Computed values

1. amorphous InGaZnO₄ quenched at 270 K/ps, O atom (bonded to 1 In, 1 Ga and 1 Zn; to 2 In, 1 Ga and 1 Zn without the defect; 1.85 Å from the defect) at interstitial H (charge -1; as a hydroxyl; nearest metals Zn at 2.3 Å, In at 2.5 Å, In at 2.6 Å, In at 2.7 Å and In at 2.9 Å): r²SCAN (remark: such values missed their lab check; a learned potential made the glass; metals trap two of the electrons, and in HSE06 such forms are almost never as stable as charge +1) quadrupole coupling C_Q of ¹⁷O 4.38 MHz, field-gradient asymmetry η 0.68